gas-phase dissociative electron attachment e⁻ + AlHMeCl → AlMeCl⁻ + H; B2GP-PLYP-D3(BJ)//ωB97X-D3(BJ) (remark: not checked against measurements); thermochemical threshold at 0 K 2.04 eV
NH adlayer on the Co(0001) surface, slab area 0.85 × 10⁻¹⁴ cm² per cell; optB88-vdW//rev-vdW-DF2 (remark: not checked against measurements; lies above a mixture of thinner and denser layers in rev-vdW-DF2); average formation energy per adsorbed species at 10.6 per square nanometre, relative to NH3 and H2 in the gas phase -0.08 eV
amorphous Ta2O5 with 4.7×10¹⁴ OH/cm², reaction O-H* + MoCl5 → O-MoCl4* + HCl at a full inhibitor layer of (dimethylamino)trimethylsilane (bound by SiMe3(NMe2) + H* → SiC3H9* + C2H7N; 3.9 per nm²), 1.27 nm² of surface per supercell; r2SCAN+rVV10 (remark: not checked against measurements; a surface atom is drawn up, over an unknown barrier; from a constrained structure, not a true saddle; one patch of a glass that a learned potential made; the slab has a lower form); transition-state energy relative to the separated reactants 3.60 eV; E_TS − E_IS, with the adsorbed state as initial state (IS) 4.12 eV; shift of the transition-state energy by the inhibitor, inhibited less uninhibited surface, each at its best site 5.75 eV
Zn and Zr co-doped wurtzite AlN (16.7% and 16.7% of cation sites, respectively), unstressed, disorder represented by a single Al32Zn8Zr8N48 quasirandom cell; r2SCAN+rVV10; basal-plane static dielectric constant at fixed strain 10.07; static dielectric constant along c at fixed strain 13.79
TiN(001)/amorphous HfO2/TiN(001) with an excess of 5.2 O atoms nm⁻², O atom (bonded to 1 Ti at 1.90 Å and 2 Hf at 1.98 to 2.38 Å; 3.0 Å from the defect's centre; 2.3 Å into the amorphous HfO2 from the electrode's outer plane) at interstitial Cl (2.3 Å into the amorphous HfO2 from the electrode's outer plane) in a stack; LAK ΔSCF on r2SCAN geometries (remark: atoms' shifts narrowly missed their lab check; one small model of the interface; the stack has a lower, rebuilt form; includes a wider rearrangement of the stack; the oxide's binding energies are probably too high); O 1s core-level binding energy referenced to E_F and calibrated against one experimental peak 529.67 eV
corundum (alumina), Rh_{Al} defect, most stable geometry for each charge state; DD-r2SCAN (remark: the supercell may bias an open shell's anisotropy; not checked against measurements); lowest principal value of the force dipole tensor at defect charge q = +1, Fermi level at the top of the valence band (positive when it dilates the crystal) 6.3 eV; intermediate principal component of the defect elastic dipole in charge state +1, Fermi energy at the valence-band maximum, positive for a defect that expands the host 6.3 eV; elastic dipole tensor, max. principal value (q = +1, E_F at VBM, > 0 for expansion) 13.7 eV
InGaZnO4 in the amorphous state, O atom (neighbours Ga at 1.81 Å (which has 4 O), Zn at 1.93 Å (5 O), Zn at 2.01 Å (3 O); 2.6 Å from the defect) at interstitial H (charge -1; as H on metal; nearest metals Zn at 1.6 Å, Zn at 1.8 Å, Ga at 2.6 Å, Zn at 2.7 Å and In at 3.2 Å); r²SCAN (remark: such values missed their lab check; a learned potential made the glass; usually not the lowest form at this charge); ¹⁷O quadrupolar coupling constant C_Q 4.73 MHz; asymmetry parameter η of the electric field gradient tensor 0.74
the gas-phase dissociative electron attachment e⁻ + ZnMe(nBu) → ZnMe⁻ + nBu; ωB97M-V//ωB97X-D3(BJ) (remark: not checked against measurements); thermochemical threshold at 0 K 2.13 eV
complexation of aqueous Ti(OH)4(H2O)2 by C4H7NO4 to form Ti(C4H6NO4)(OH)3(H2O) plus 2 H2O, ligand, in any protonation state: L-aspartate; ωB97M-V/SMD//B3LYP-D4 with 12 explicit outer waters (remark: not checked against measurements, and ωB97M-V/SMD's mean absolute error on binding constants is 1.8 log units); common logarithm of the reaction equilibrium constant at 25 °C 7.0; ΔG° of reaction at 25 °C -39.9 kJ/mol
gas-phase electron-impact dissociative ionization IrH(CO)4 + e⁻ → H⁺ + Ir(CO)4 + 2e⁻; ωB97M-V//ωB97X-D3(BJ) (remark: not checked against measurements); thermochemical threshold at 0 K 16.67 eV
atomic Cl adsorbed on Mo/N-terminated β-Mo2N(001); detailed balance with unit sticking on r2SCAN+rVV10//rev-vdW-DF2 (remark: the same calculation in rev-vdW-DF2 missed its lab check on binding energies); log10 of the desorption rate constant in s⁻¹ at 200 °C -32.2; log10 of the desorption rate constant in s⁻¹ at 300 °C -24.1; log10 of the desorption rate constant in s⁻¹ at 400 °C -18.4
the Al vacancy on Al/Hf-terminated CrB-type HfAl(001), ideal cut; GGA-PBEsol (remark: not checked against measurements; this ideal face wouldn't be stable in equilibrium); 300 °C effective formation energy referred to the bulk crystal at stoichiometry 0.83 eV
polar orthorhombic (Pca21) Hf0.25Zr0.75O2 with Ge on 6.25% of the cation sites, stress-free, one quasi-random Zr23Hf7Ge2O64 cell, uniform polarization reversal with the polar and spacer layers swapping roles; r2SCAN+rVV10 (remark: not checked against measurements; the band's highest image may be no saddle; another path to the same state is lower); ferroelectric switching barrier 57.5 meV per formula unit
R-type BN homobilayer with Ab Bc stacking, ε_xx = ε_yy = -2%, atomic planes listed from the bottom, A/B/C for anions and a/b/c for cations; DFT-LDA (remark: not checked against measurements); valence band maximum with respect to the top-surface vacuum level -5.910 eV; E_CBM − E_vac (top side) -1.471 eV
wurtzite Al0.67Sc0.33N with Mg on 6.25% of the cation sites and compensating vacancies on 2.08% of the N sites, stress-free, one quasi-random Al29Sc16Mg3N47 cell; r2SCAN+rVV10; mean Z* of Al normal to the c axis 2.62 e; mean Z*_∥(Al), parallel to c 2.76 e; mean Z* of Sc normal to the c axis 2.98 e; mean Z*_∥(Sc), parallel to c 3.25 e; mean Z* of Mg normal to the c axis 1.80 e; mean Z*_∥(Mg), parallel to c 1.81 e
the intermediate in the aqueous cleavage of the Si-H bond of Si(OSiH3)3-H (a cluster model of silicon's native oxide) by HF, 3 further explicit waters, etchant at 1 mol/L, associative path; at this point: adduct; ωB97M-V/SMD//B3LYP-D4; Si-H Wiberg bond order (bond to the leaving group) 0.82; IAO atomic charge at the Si centre 1.66 e; IAO atomic charge on the departing H atom -0.23 e; Wiberg bond index (WBI) for the new Si-F bond 0.46
Cl atom transfer from adsorbed RuCl(CO)3 to the Al-terminated RuAl(100) surface, leaving Ru(CO)3*; optB88-vdW//rev-vdW-DF2 (remark: the same calculation in rev-vdW-DF2 missed its lab check); barrier height from the adsorbed reactant to the transition state 0.09 eV
one W atom on free-standing graphene with a divacancy whose 4 rim atoms are alternately substituted by N and O; rev-vdW-DF2 on r2SCAN+rVV10 geometries (remark: the same calculation in r2SCAN+rVV10 missed its lab check; a lower state that displaces an atom of the sheet isn't counted); E_sheet + E_free atom − E_sheet+atom at the most stable site 6.05 eV; ΔE at the most stable site, relative to an adatom on the defect-free sheet -5.37 eV
diamond cubic Si in Fd-3m, Te on Si's site next to a vacancy of Si, charge -2; r²SCAN (remark: such values missed their lab check; one k-point can split like atoms by about 0.3 eV; the frozen core may make Si's shifts 10 to 20% too large); mean initial-state Si 2p binding energy shift of 6 atoms at 2.9 Å from the defect centre, relative to the pristine crystal -0.70 eV; mean initial-state Si 2p binding energy shift of 3 atoms at 4.0 Å from the defect centre, relative to the pristine crystal -0.58 eV; mean initial-state Si 2p binding energy shift of 6 atoms at 4.8 Å from the defect centre, relative to the pristine crystal -0.44 eV
α-cristobalite SiO2(101) with single silanols (one OH per surface Si) at 4.9 per nm², reaction Y-O-H* + Hf(NMe2)4 → Y-O-Hf(NMe2)3* + HNMe2 (next cycle's ligand exchange; following O-H* + YCp3 → O-Y(C5H5)2* + CpH and then O-Y(C5H5)2* + H2O → O-Y(C5H5)(OH)* + CpH and then O-Y(C5H5)(OH)* + H2O → O-Y(OH)2* + CpH; the grafted Y is bonded to three O and one OH of the surface), slab model with a 1.63 nm² lateral cell; r2SCAN+rVV10 (remark: a surface group had already gained or lost an atom, unlike in the equation; the reference surface relaxed to a lower form; the starting fragment isn't quite the equation's); zero-point energy correction to the activation energy from the adsorbed state -0.08 eV; zero-point vibrational energy (ZPVE) correction to the TS energy, relative to the separated reactants -0.05 eV; ΔE_ZPE of adsorption, prior to reaction 0.03 eV
clean Ru(0001), H2O adsorbed on a full inhibitor layer of hexanethiol (bound by HexSH → C6H13S* + ½ H2; 5.7 per nm²), 1.57 nm² of surface per supercell; optB88-vdW//r2SCAN+rVV10 (remark: r2SCAN+rVV10 missed its lab check on layers' densities and losses); E_ads of the molecule (negative = bound) -0.25 eV
bare silicon (001) wafer surface, 2×1 reconstructed, reaction GeH2(g) → GeH2* (addition to dangling bonds; the Ge atom bridges the two sites) at the two atoms of one dimer (bare Ge and bare Ge), slab model with a 2.36 nm² lateral cell; r2SCAN+rVV10; zero-point energy correction to the reaction energy from the separated reactants to the product 0.14 eV
the reaction CCHCHC(C)O* → CCHCHCC* + O* on Ir(211); r2SCAN+rVV10//rev-vdW-DF2 (remark: the same calculation in rev-vdW-DF2 missed its lab check; the barrier may be far too high, as the path may not begin at the reactant's lowest pose); barrier height from the adsorbed reactant to the transition state 1.69 eV
a free-standing (010) film of 5 cation layers cut from polar orthorhombic (Pca21) ZrO2, polar axis c, bare; one-shot HSE06 on r2SCAN+rVV10 orbitals and geometries (remark: not checked against measurements); bulk energy difference ΔE, parent phase minus monoclinic (P21/c) phase 62.4 meV per cation